| crystal | symmetry | theory | result |
|---|---|---|---|
| triclinic PbInTiBr6 | P1 | r2SCAN+U+rVV10 | effective mass of electrons in the layer plane 6.2 m0; electron density-of-states effective mass 6.3 m0; conduction band effective density of states Nc at 300 K 4e+20 per cm³; energy offset of the next same-spin conduction band 0.01 eV; energy separation to the opposite-spin conduction band minimum 0.60 eV; hole effective mass 2.3 m0 |
| orthorhombic NaPSe4 | Ama2 | r2SCAN+rVV10 | effective mass of electrons in the layer plane 0.10 m0; electron density-of-states effective mass 3.4 m0; conduction band effective density of states Nc at 300 K 1.5e+20 per cm³; CB1–CB2 separation 0.00 eV; hole effective mass 0.29 m0; in-plane hole effective mass m*h,∥ 0.21 m0 |
| orthorhombic NH4TiOF3 | Pma2 | r2SCAN+rVV10 | effective mass of electrons in the layer plane 1.4 m0; electron density-of-states effective mass 4.8 m0; conduction band effective density of states Nc at 300 K 2.6e+20 per cm³; CB1–CB2 separation 0.22 eV; hole effective mass 2.2 m0; in-plane hole effective mass m*h,∥ 1.4 m0 |
| Pu2BrCl8 | P-1 | r2SCAN+rVV10 | effective mass of electrons in the layer plane 11 m0; electron density-of-states effective mass 12 m0; conduction band effective density of states Nc at 300 K 1.1e+21 per cm³; energy offset of the next same-spin conduction band 0.17 eV; hole effective mass 10 m0; in-plane hole effective mass m*h,∥ 13 m0 |
| LiBrCl4 | P-1 | r2SCAN+rVV10 | effective mass of electrons in the layer plane 0.40 m0; electron density-of-states effective mass 4.8 m0; conduction band effective density of states Nc at 300 K 2.6e+20 per cm³; CB1–CB2 separation 0.00 eV; hole effective mass 6.9 m0; in-plane hole effective mass m*h,∥ 5.4 m0 |
| orthorhombic PdSeS | P2_12_12_1 | r2SCAN+rVV10 | effective mass of electrons in the layer plane 0.37 m0; electron density-of-states effective mass 1.2 m0; conduction band effective density of states Nc at 300 K 3.3e+19 per cm³; CB1–CB2 separation 0.00 eV; hole effective mass 0.66 m0; in-plane hole effective mass m*h,∥ 1.9 m0 |
| Ge2P2Se6 | Pc | r2SCAN+rVV10 | effective mass of electrons in the layer plane 0.70 m0; electron density-of-states effective mass 1.2 m0; conduction band effective density of states Nc at 300 K 3.1e+19 per cm³; CB1–CB2 separation 0.32 eV; hole effective mass 1.8 m0; in-plane hole effective mass m*h,∥ 2.4 m0 |
| C13H11CdNO7 | P-1 | r2SCAN+rVV10 | effective mass of electrons in the layer plane 7.2 m0; electron density-of-states effective mass 7.1 m0; conduction band effective density of states Nc at 300 K 4.7e+20 per cm³; CB1–CB2 separation 0.13 eV; hole effective mass 12 m0; in-plane hole effective mass m*h,∥ 9.0 m0 |